First-principles data

When Ti on Si's site at the Frank partial of interstitial type in Si (elemental silicon) in Fd$\bar{3}$m, #227 (Burgers vector 1/3⟨111⟩, line along ⟨110⟩, fault plane (111), core structure: 5/7 ring, with every atom fourfold, one defect per 15.4 Å of line) is calculated with HSE06 on r2SCAN geometries (remark: the same calculation in r2SCAN missed its lab check), the defect–dislocation interaction energy, attraction counted as positive, Fermi energy 0.19 eV above the valence band edge is 1.84 eV and the defect–dislocation interaction energy, attraction counted as positive, Fermi energy 0.8 eV above the valence band edge is 1.84 eV.